## trigonal CaRe<sub>2</sub>O<sub>8</sub> (space group P-3m1, trigonal)
HSE06 results
calculated direct gap E<sub>g</sub>^dir: 5.96 eV
theoretical density: 3.98 g cm⁻³
expt.: CaRe2O8 (phase not stated): density 4.94 g/cm³

## tetragonal CeY<sub>2</sub>O<sub>4</sub>Cl<sub>2</sub> (space group I4/mmm, tetragonal)
HSE06 results
calculated direct gap E<sub>g</sub>^dir: 3.99 eV